According to ωB97M-V/SMD//B3LYP-D4 with no outer waters, aqueous [Mn(NH2OH)(H2O)5]²⁺ (octahedral, sextet, ligand bound by 1 O on N, protonated at amine N; ligand, in any protonation state: hydroxylamine) has a Wiberg bond order from Mn to the ligand's O on N of 0.24, a lowest Wiberg bond order from Mn to water of 0.13 and a highest Wiberg bond order from Mn to water of 0.15.